When a substitutional Ta impurity at the Mo site in a sheet of molybdic anhydride (MoO3) (25% Ta substitution) is calculated with HSE06@PBE (remark: doubtful), the calculated maximum bandgap in the neighbourhood of the Fermi energy is 1.895 eV.
When a substitutional Zn impurity at the B site in a sheet of AlBN2 (1 of 8 replaced) is calculated with DFT-HSE06, the calculated maximum bandgap in the neighbourhood of the Fermi energy is 3.680 eV, the calculated HOMO-LUMO gap is 0.767 eV, the net μ_spin per cell is 1 μ_B and the largest atomic spin magnetic moment is 0.269 μ_B.